Computed values

According to revTPSS, Mn substituting for Sc (site 3 of 3) in YSc3AlN5 in Cm (1 in 9) (remark: doubtful: the moment doesn't fit the electron count, so bands are partly filled on this k-mesh) has a total spin magnetic moment of the cell of 3.756 Bohr magnetons and a maximum site-projected spin moment of 3.393 Bohr magnetons.
At the PBE level, Mn_Ca⁰ in monoclinic CaMn2O4 in No. 15 (28-atom supercell) shows a total spin magnetic moment of the cell of 5 Bohr magnetons and a maximum site-projected spin moment of 4.423 Bohr magnetons.
At the PBEsol level, Sr substituting for Cs (10-fold site) in Cs2P3 in Fmmm (25% Sr) (remark: doubtful: the moment doesn't fit the electron count, so bands are partly filled on this k-mesh) shows a total spin magnetic moment of the cell of 0.765 Bohr magnetons and a maximum site-projected spin moment of 0.056 Bohr magnetons.
According to PBE, Sb_Ge in monoclinic Sn2HfGeN4 in No. 8 (sublattice concentration 1/4) (remark: doubtful) has a total spin magnetic moment of the cell of 0.996 Bohr magnetons.
According to PBEsol, a neutral Al vacancy (4-fold site) in Al4SiO8 in C2/m (26-atom cell) has a total spin magnetic moment of the cell of 3 Bohr magnetons and a maximum site-projected spin moment of 0.547 Bohr magnetons.
According to PBE+U, Ir_Ru in rhombohedral LiRuF6 in No. 148 (sublattice concentration 1/4) (remark: doubtful) has a total spin magnetic moment of the cell of 7 Bohr magnetons and a maximum site-projected spin moment of 2.105 Bohr magnetons.
According to PBEsol, Si6CN7 in Pm (close pair) has a total spin magnetic moment of the cell of 2 Bohr magnetons, a maximum site-projected spin moment of 0.379 Bohr magnetons and an energy of the pair relative to the two isolated defects of -0.063 eV.
According to PBE, Au_Mg (site 2 of 3) in tetragonal LiMg6GaO8 in No. 123 (sublattice concentration 1/12) has a total spin magnetic moment of the cell of 1 Bohr magnetons and a maximum site-projected spin moment of 0.482 Bohr magnetons.
At the PBE+D3(BJ) level, Nb_Sn (site 3 of 4) in triclinic Sn2S3Se in No. 1 (sublattice concentration 1/8) (remark: doubtful: the moment doesn't fit the electron count, so bands are partly filled on this k-mesh) shows a total spin magnetic moment of the cell of 0.556 Bohr magnetons and a maximum site-projected spin moment of 0.217 Bohr magnetons.
At the PBE level, Cu_i⁰ in tetragonal scheelite KO4I (24-atom supercell) shows a total spin magnetic moment of the cell of 0.997 Bohr magnetons and a maximum site-projected spin moment of 0.436 Bohr magnetons.
At the PBE level, O_P in trigonal gallium phosphide in No. 156 (sublattice concentration 1/18) (remark: doubtful) shows a total spin magnetic moment of the cell of 0.230 Bohr magnetons and a maximum site-projected spin moment of 0.014 Bohr magnetons.
At the r2SCAN level, As substituting for S in cinnabar (HgS) in P3221 (1 in 12) shows a total spin magnetic moment of the cell of 0.999 Bohr magnetons and a maximum site-projected spin moment of 0.344 Bohr magnetons.
According to PBE+D3(BJ), Ga_Te⁰ (site 2 of 2) in trigonal InGa3Te2S2 in No. 156 (32-atom supercell) (remark: doubtful: the moment doesn't fit the electron count, so bands are partly filled on this k-mesh) has a total spin magnetic moment of the cell of 0.557 Bohr magnetons and a maximum site-projected spin moment of 0.104 Bohr magnetons.
At the LDA level, Pb substituting for Ga (next to 3 As and 1 P) in CuPt-ordered Ga2PAs in R3m (1 in 14) (remark: doubtful) shows a total spin magnetic moment of the cell of 0.000 Bohr magnetons and a maximum site-projected spin moment of 0.000 Bohr magnetons.
According to PBE, V_Mg⁰ in cubic MgZn3O4 in No. 221 (32-atom supercell) (remark: doubtful: the moment doesn't fit the electron count, so bands are partly filled on this k-mesh) has a total spin magnetic moment of the cell of 1.611 Bohr magnetons and a maximum site-projected spin moment of 0.093 Bohr magnetons.
According to PBE, V_P⁰ (site 2 of 5) in monoclinic Ga3Al2P5 in No. 8 (30-atom supercell) (remark: doubtful: the moment doesn't fit the electron count, so bands are partly filled on this k-mesh) has a total spin magnetic moment of the cell of 0.875 Bohr magnetons and a maximum site-projected spin moment of 0.060 Bohr magnetons.
At the rSCAN level, Y_Sr in orthorhombic potassium strontium vanadate in No. 62 (sublattice concentration 1/4) shows a total spin magnetic moment of the cell of 1 Bohr magnetons and a maximum site-projected spin moment of 0.599 Bohr magnetons.
At the PBEsol level, Zn_Ga (site 1 of 3) in trigonal Ga3AlP3Sb in No. 156 (sublattice concentration 1/12) (remark: doubtful: the moment doesn't fit the electron count, so bands are partly filled on this k-mesh) shows a total spin magnetic moment of the cell of 0.552 Bohr magnetons and a maximum site-projected spin moment of 0.057 Bohr magnetons.
According to HSE06, N substituting for Se (next to 3 W) in WMoSe4 in P-6m2 (1 in 16) (remark: doubtful) has a total spin magnetic moment of the cell of 0.500 Bohr magnetons and a maximum site-projected spin moment of 0.130 Bohr magnetons.
According to PBE+D3(BJ), V_Al⁰ (next to 3 As and 1 P) in trigonal Al2AsP in No. 156 (36-atom supercell) (remark: doubtful) has a total spin magnetic moment of the cell of 0.251 Bohr magnetons and a maximum site-projected spin moment of 0.156 Bohr magnetons.
At the PBE level, In_Zn in tetragonal BeZnSe2 in No. 122 (sublattice concentration 1/8) (remark: doubtful) shows a total spin magnetic moment of the cell of 0.108 Bohr magnetons and a maximum site-projected spin moment of 0.020 Bohr magnetons.
According to PBEsol, V_C⁰ in cubic YRh3C in No. 221 (40-atom supercell) (remark: doubtful: the moment doesn't fit the electron count, so bands are partly filled on this k-mesh) has a total spin magnetic moment of the cell of 0.659 Bohr magnetons and a maximum site-projected spin moment of 0.034 Bohr magnetons.
According to WC, Sb substituting for Cr in Li2CrF6 in P42/mnm (1 in 4) has a total spin magnetic moment of the cell of 7 Bohr magnetons and a maximum site-projected spin moment of 2.163 Bohr magnetons.
According to r2SCAN, C_N (next to 1 Ge and 3 Si) in orthorhombic GeSi2N4 in No. 74 (sublattice concentration 1/16) has a total spin magnetic moment of the cell of 1 Bohr magnetons and a maximum site-projected spin moment of 0.335 Bohr magnetons.
At the r2SCAN level, C substituting for N (site 4 of 4) in Hf3Zr3N4O6 in Cm (12.5% C) shows a total spin magnetic moment of the cell of 1 Bohr magnetons and a maximum site-projected spin moment of 0.317 Bohr magnetons.
According to PBEsol+D3(BJ), V_Al⁰ (site 1 of 3) in monoclinic GaAlAs2 in No. 8 (36-atom supercell) has a total spin magnetic moment of the cell of 0.928 Bohr magnetons and a maximum site-projected spin moment of 0.292 Bohr magnetons.
At the rSCAN level, As_In⁰ (next to 1 As and 3 P) in monoclinic In2Ga3PAs4 in No. 8 (30-atom supercell) (remark: doubtful) shows a total spin magnetic moment of the cell of 0.000 Bohr magnetons.
According to PBE, Al_Si (site 5 of 6) in rhombohedral Ge2Si3 in No. 160 (sublattice concentration 1/24) (remark: doubtful) has a total spin magnetic moment of the cell of 0.323 Bohr magnetons and a maximum site-projected spin moment of 0.012 Bohr magnetons.
At the r2SCAN level, Se_Cl (next to 2 Zn) in tetragonal MgZnCl4 in No. 115 (12.5% Se doping) shows a total spin magnetic moment of the cell of 1 Bohr magnetons and a maximum site-projected spin moment of 0.389 Bohr magnetons.
At the PBE level, v_Sr⁰ in cubic Sr2CrVO6 in No. 225 (40-atom supercell) shows a total spin magnetic moment of the cell of 10 Bohr magnetons and a maximum site-projected spin moment of 2.122 Bohr magnetons.
At the LDA level, V_S⁰ (next to 1 Ti and 2 Zr) in monoclinic ZrTiS4 in No. 11 (24-atom supercell) (remark: doubtful: the moment doesn't fit the electron count, so bands are partly filled on this k-mesh) shows a total spin magnetic moment of the cell of 1.012 Bohr magnetons and a maximum site-projected spin moment of 0.209 Bohr magnetons.
At the PBE level, V_Sc⁰ (site 2 of 2) in rhombohedral Sc3Al2N5 in No. 166 (40-atom supercell) (remark: doubtful: the moment doesn't fit the electron count, so bands are partly filled on this k-mesh) shows a total spin magnetic moment of the cell of 1.15 Bohr magnetons and a maximum site-projected spin moment of 0.180 Bohr magnetons.